With r2SCAN-D4//ωB97X-D3(BJ), we obtain for gaseous GaH2(NHMe) (name: dihydrido(methylamido)gallium) (remark: not checked against measurements) an adiabatic ionization energy (AIE) of 8.25 eV.
With r2SCAN-D4//ωB97X-D3(BJ), we obtain for gaseous BCl2I (name: dichloroiodoborane) an adiabatic ionization energy (AIE) of 9.60 eV.
Calculations on gaseous AlH2(thf) (name: dihydrido(tetrahydrofuran)aluminium) with ωB97M-V//ωB97X-D3(BJ) (remark: not checked against measurements) yield an adiabatic ionization energy (AIE) of 4.86 eV.
With ωB97M-V//ωB97X-D3(BJ), we obtain for gaseous CH3CHNC(CH3)NCH(CH3)2 (remark: not checked against measurements) an adiabatic ionization energy (AIE) of 8.03 eV.
With PBE0-D3(BJ)//ωB97X-D3(BJ), we obtain for gaseous Mn(CO)4 (name: tetracarbonylmanganese) (remark: a ground state's spin is unsure) an adiabatic ionization energy (AIE) of 7.07 eV.
With CCSD(T)//ωB97X-D3(BJ), we obtain for gaseous Fe(C6H6) (name: (benzene)iron) (remark: not checked against measurements; a structure keeps a stray imaginary mode) an adiabatic ionization energy (AIE) of 6.01 eV.
With CCSD(T)//ωB97X-D3(BJ), we obtain for gaseous CrO3 (name: chromium trioxide) (remark: a large triples correction; spin-contaminated) an adiabatic ionization energy (AIE) of 11.95 eV.
Calculations on gaseous SbOF2 (name: difluorooxoantimony) with PBE0-D3(BJ)//ωB97X-D3(BJ) (remark: not checked against measurements; a ground state's spin is unsure) yield an adiabatic ionization energy (AIE) of 11.11 eV.